Computed values

At the LDA level, a sheet of PbFCl shows an ionization energy of 7.26 eV.
According to PBE0@PBE, a sheet of indium selenide InSe (+0.8% uniaxial strain along a shortest lattice vector) has an ionization energy of 6.72 eV.
According to revTPSS, a sheet of ordered W0.5Mo0.5S1.5Se0.5 (remark: doubtful) has an ionization energy of 5.91 eV.
At the MS2 level, a sheet of TaReS2Se2 (remark: doubtful) shows an ionization energy of 5.90 eV.
At the PBEsol level, a sheet of InI3 shows an ionization energy of 6.31 eV.
According to LDA, a sheet of Ge2Bi2Se5 (-0.5% biaxial strain in its plane) has an ionization energy of 5.58 eV.
According to LDA+U+SOC, a sheet of plutonium chloride PuCl3 has an ionization energy of 6.65 eV.
At the HISS level, a sheet of NpSO5 (+1.2% biaxial strain in its plane) shows an ionization energy of 9.04 eV.
According to TASK, a sheet of tungsten molybdenum sulfide WMo2S6 (+4.5% biaxial strain in its plane) has an ionization energy of 5.70 eV.
According to HSE03, a sheet of copper chloride CuCl2 (-2.4% uniaxial strain in its plane, at right angles to a shortest lattice vector) (remark: doubtful: this k-mesh is coarse for a metal) has an ionization energy of 7.80 eV.
At the HSE12s level, a sheet of Ge2Bi2S5 (on the lattice of Ge2Bi2Se5) shows an ionization energy of 6.34 eV.
According to HSE06, a sheet of NbSe2Cl2 has an ionization energy of 5.92 eV.
According to r2SCAN, a sheet of ordered AlSe0.5S0.5 (on the lattice of Ga2SeS) has an ionization energy of 6.17 eV.
According to PBEsol, a sheet of CdI2 has an ionization energy of 6.29 eV.
According to HSE06, a sheet of Mo2S3Te (remark: doubtful) has an ionization energy of 6.48 eV.
At the HSE06 level, a sheet of tungsten sulfide WS2 (+0.5% biaxial strain in its plane) shows an ionization energy of 6.26 eV.